{"compound": "N2O adsorbed on O-precovered Rh(111) with 9.9 O atoms per nm²", "system": "A = 1.01 nm²", "method": "rev-vdW-DF2", "remark": "the search may have missed a lower arrangement of the layer", "net charge of the adsorbed species by Bader analysis [e]": -0.01, "change in work function due to adsorption [eV]": -0.06, "highest adsorbate normal-mode frequency (harmonic approximation) [cm^-1]": 2257}
{"compound": "HCHO adsorbed on Mo(110) precovered with 3.6 PF3 per nm²", "system": "1.12 nm² cell", "method": "rev-vdW-DF2", "net charge of the adsorbed species by Bader analysis [e]": -0.92, "change in work function due to adsorption [eV]": 0.03, "highest adsorbate normal-mode frequency (harmonic approximation) [cm^-1]": 2960}
{"compound": "chd adsorbed on Ir(111) precovered with 2.9 CH2CHCH2 per nm²", "system": "1.03 nm² cell, chd: 1,3-cyclohexadiene", "method": "rev-vdW-DF2", "remark": "the layer rearranges into a higher form than its reference, and a lower one may exist", "net charge of the adsorbed species by Bader analysis [e]": -0.19, "change in work function due to adsorption [eV]": 0.02, "highest adsorbate normal-mode frequency (harmonic approximation) [cm^-1]": 3094}